SrCaS2 (space group R-3m) / GGA-PBEsol / mean electron effective mass: 0.40 m_e
LaBiO2S (space group P3m1) / r²SCAN / mean electron effective mass: 0.57 m_e